First-principles data

Within HSE06+D3, lithium bicarbonate (P-1) (temperature: 300) is found to have a lattice thermal conductivity (LTC) along the highest-LTC direction, HSE06-BTE, 300 K of 3.03 W/m·K, a directionally averaged lattice thermal conductivity κ_L of the isotopically pure crystal at room temperature from the HSE06 phonon BTE of 2.50 W/m·K, a τ_4ph⁻¹/τ_tot⁻¹ for heat-carrying phonons at room temperature (HSE06, Boltzmann equation) of 42.7 %, a thermal-conductivity-weighted median phonon mean free path at room temperature from HSE06 BTE calculations of 7.3 nm, an aa component of the lattice thermal conductivity tensor at room temperature (phonon Boltzmann equation, DFT-HSE06) of 2.22 W/m·K and a BTE-calculated LTC along the b axis at room temperature using HSE06 of 2.25 W/m·K.